First-principles data

MgInAl (P4/nmm, no. 129), (100) facet, slab thickness = 7.7 Å by r2SCAN → surface formation energy 0.68 J m-2
In3GaNAs3 (Cm, no. 8), (010) facet, slab thickness = 8.1 Å by r2SCAN → surface formation energy 0.46 J m-2
Au3In (Pmmn, no. 59), (001) facet, slab thickness = 20.5 Å by vdW-DF-cx (remark: doubtful: it includes the strain energy of another functional's geometry) → surface formation energy 0.93 J m-2
PtPd6Ag2 (C2/m, no. 12), (100) facet, slab thickness = 12.4 Å by TM (remark: doubtful: it includes the strain energy of another functional's geometry) → surface formation energy 1.93 J m-2
Sr3Bi2 (tristrontium dibismuthide) (R-3c, no. 167), (10-11) facet, slab thickness = 10.4 Å by HSE06 → surface formation energy 0.49 J m-2
Na2ThAg2Se4 (C2/m), (001) surface, 13.9 Å film by SevenNet-0 (machine-learned potential) → surface formation energy 0.15 J m-2
Mg4Rh2Ag3 (P-3m1, no. 164), (10-10) facet, slab thickness = 7.7 Å by PBEsol → surface formation energy 1.52 J m-2
Ca2HfPbO6 (P21/c, no. 14), (010) facet, slab thickness = 5.8 Å by MACE-MPA-0 (machine-learned potential) → surface formation energy 0.98 J m-2
FeCo2Pt (I-4m2, no. 119), (100) facet, slab thickness = 3.6 Å by HSE06 (remark: doubtful: it includes the strain energy of another functional's geometry) → surface formation energy 1.80 J m-2
Ba2AuN2 (C2/c), (010) surface, 4.3 Å film by PBEsol → surface formation energy 0.55 J m-2
D019 Ti3In, (10-10) facet, slab thickness = 5.1 Å by PET-OMat-S (machine-learned potential) → surface formation energy 1.46 J m-2
LaAu2GaSn (P4/nmm, no. 129), (100) facet, slab thickness = 4.5 Å by HISS+SOC (remark: doubtful: it includes the strain energy of another functional's geometry) → surface formation energy 1.02 J m-2
Ga2Al3P5 (C2, no. 5), (100) facet, slab thickness = 4.3 Å by PBEsol+D3(BJ) (remark: doubtful: it includes the strain energy of another functional's geometry) → surface formation energy 1.50 J m-2
Cu2SiS3 (Cmc21), (110) surface, 16.3 Å film by LDA (remark: doubtful: it includes the strain energy of another functional's geometry) → surface formation energy 0.59 J m-2
Ba2AuP (R3m), (11-20) surface, 6.8 Å film by HISS+SOC (remark: doubtful: it includes the strain energy of another functional's geometry) → surface formation energy 0.58 J m-2
Ir4Rh4Ni (I4/mmm, no. 139), (100) facet, slab thickness = 8.0 Å by PET-OMat-S (machine-learned potential) → surface formation energy 2.74 J m-2
ZrCu3 (P63/mmc), (0001) surface, 4.2 Å film by r2SCAN+SOC → surface formation energy 1.81 J m-2
AcCuTeO6 (P312, no. 149), (11-20) facet, slab thickness = 7.8 Å by r2SCAN → surface formation energy 1.23 J m-2
NbRu3Ni2Al4 (Amm2), (010) surface, 4.2 Å film by HISS (remark: doubtful: it includes the strain energy of another functional's geometry) → surface formation energy 2.47 J m-2
La5Se4S (I4/mmm, no. 139), (110) facet, slab thickness = 6.0 Å by HSE06 (remark: doubtful: it includes the strain energy of another functional's geometry) → surface formation energy 0.47 J m-2
In4GaP4Sb (Imm2, no. 44), (010) facet, slab thickness = 4.2 Å by PET-OMat-S+D3(BJ) (machine-learned potential) → surface formation energy 0.62 J m-2
Zn4SSe3 (Cm, no. 8), (010) facet, slab thickness = 3.9 Å by r2SCAN+D4+SOC (remark: doubtful: it includes the strain energy of another functional's geometry) → surface formation energy 0.45 J m-2
InAl4PAs4 (Cm), (010) surface, 6.1 Å film by HSE06 → surface formation energy 0.82 J m-2
RhCo4Al5 (P4/mmm, no. 123), (101) facet, slab thickness = 11.2 Å by r2SCAN+rVV10 (remark: doubtful: it includes the strain energy of another functional's geometry) → surface formation energy 2.80 J m-2
Bi2Se2Te (Immm), (100) surface, 12.7 Å film by CHGNet 0.3.0 (machine-learned potential) → surface formation energy 0.18 J m-2
InAlPAs (Pmn21, no. 31), (100) facet, slab thickness = 10.2 Å by PET-OMat-S (machine-learned potential) → surface formation energy 0.65 J m-2
MnPd4Al5 (P4/mmm, no. 123), (110) facet, slab thickness = 8.5 Å by SevenNet-0 (machine-learned potential) → surface formation energy 1.18 J m-2
InAl3P4 (Cm), (010) surface, 5.9 Å film by mBEEF (remark: doubtful: it includes the strain energy of another functional's geometry) → surface formation energy 0.84 J m-2
MgYPd4Sn2 (R-3m, no. 166), (11-20) facet, slab thickness = 6.9 Å by PBEsol → surface formation energy 1.11 J m-2
NaNdSe2 (R-3m, no. 166), (11-20) facet, slab thickness = 6.3 Å by PBEsol → surface formation energy 0.76 J m-2
ScAuGa (P63/mmc, no. 194), (11-20) facet, slab thickness = 8.8 Å by HSE06 (remark: doubtful: it includes the strain energy of another functional's geometry) → surface formation energy 1.55 J m-2
CdVO3 (Pnma, no. 62), (100) facet, slab thickness = 7.1 Å by HSE06 → surface formation energy 0.65 J m-2